DFT results

CH2 adsorbed on the Ru (10-11) facet; optB88-vdW//rev-vdW-DF2 (remark: the same calculation in rev-vdW-DF2 missed its lab check); formation energy (reference species: CH4(g), H2(g)): 0.31 eV